Calculated properties

We ran PBEsol on AgCuAl2 in P-6m2, #187 (-1% (0001) biaxial strain) and found that its electronic DOS in a window of about ±0.2 eV centered on the Fermi energy is 0.235 states/eV per atom and its average in-plane stress (tensile positive) is -2.331 GPa.
We ran PBE on TiTaC2 in R-3m and found that its electronic DOS in a window of about ±0.2 eV centered on the Fermi energy is 0.295 states/eV per atom and its Fermi velocity averaged over the Fermi surface is 6.789 10⁵ m/s.
When MoSi3C4 in P3m1, #156 ([11-20]–[1-100] shear strain: +2.25%) is calculated with GFN1-xTB (tight binding), the electronic DOS in a window of about ±0.2 eV centered on the Fermi energy is 0.409 states/eV per atom, the ΔE vs. the undeformed cell is 1.542 meV per atom and the σ_shear is 1.919 GPa.
We ran r2SCAN on SrSnPb2 in P4/mmm (at 0.5 GPa) (remark: doubtful) and found that its electronic DOS in a window of about ±0.2 eV centered on the Fermi energy is 0.375 states/eV per atom and its Fermi velocity averaged over the Fermi surface is 5.003 10⁵ m/s.
When HfWSe5 in I4mm (at 1 GPa) is calculated with PBE, the electronic DOS in a window of about ±0.2 eV centered on the Fermi energy is 0.572 states/eV per atom.
We ran PBEsol on Ag3CuNi2Sn2 in Pm, #6 (+2% [001] uniaxial strain) (remark: doubtful: the average over energy may be far from the value at the Fermi level itself, and can even change the other way) and found that its electronic DOS in a window of about ±0.2 eV centered on the Fermi energy is 0.444 states/eV per atom.
When Ca in I4/mmm is calculated with PBE+D3, the electronic DOS in a window of about ±0.2 eV centered on the Fermi energy is 1.418 states/eV per atom and the Fermi velocity averaged over the Fermi surface is 3.163 10⁵ m/s.
When KCuNbN2 in P-4m2, #115 (under biaxial strain of +1.6% in the (100) plane, other dimensions fixed) is calculated with PBE, the electronic DOS in a window of about ±0.2 eV centered on the Fermi energy is 0.592 states/eV per atom, the ΔE vs. the undeformed cell is 3.733 meV per atom and the average in-plane stress (tensile positive) is 1.907 GPa.